Calculated properties

Q: What does r2SCANh give for tetragonal KO2 (I4/mmm)?
A: The local spin moment on O is 0.32 μ_B.